r2SCAN+rVV10 gives triclinic Bi2B3Br3 [No. 1] a volume per atom of 28 A^3/atom.
r2SCAN+rVV10 gives trigonal Th2ScBi2Se [No. 164] a volume per atom of 29 A^3/atom.
r2SCAN meta-GGA predicts that orthorhombic Rb4TiNb18O49 [No. 71] has a volume per atom of 15 A^3/atom.
r2SCAN meta-GGA gives SrHf2TiN4 [R-3m] a volume per atom of 12 A^3/atom.